According to DFT (LDA), Ce3Ga [Pm-3m] (at 1 GPa) has a density of states N(E) averaged over approximately EF ± 0.2 eV of 2.969 states/eV per atom and a Fermi velocity averaged over the Fermi surface of 1.519 10⁵ m/s. According to DFT-PBEsol, a two-dimensional structure of GeSe2Zn (on the lattice of CdGeSe2) (remark: doubtful) has an electron affinity of 5.25 eV.